DFT results

Q: What does HSE06 hybrid DFT give for In at the Ge position in Pt3Ge2Si2 [#2] (substitution level 1/10)?
A: The density of electronic states g(E) within roughly 0.4 eV on either side of the Fermi level is 0.245 states/eV per atom.

Q: What does DFT-LDA give for MoTa2S5Se [#8]?
A: The density of electronic states g(E) within roughly 0.4 eV on either side of the Fermi level is 0.587 states/eV per atom.

Q: What does DFT (PBEsol) give for Cd substituting for Zn in La4Pt3Zn [Pmm2] (1 in 4)?
A: The density of electronic states g(E) within roughly 0.4 eV on either side of the Fermi level is 0.805 states/eV per atom.

Task: estimate the SevenNet-l3i5 (machine-learned potential) result for Rh4Mn4ZrHf3Ge4 [#215].
Answer: largest normal-mode wavenumber at the simulation cell's Brillouin-zone center 232.5 cm^-1 and energy of mixing ΔE_mix (reference states: ZrMnRhGe and HfMnRhGe, both in space group F-43m) -0.974 meV per atom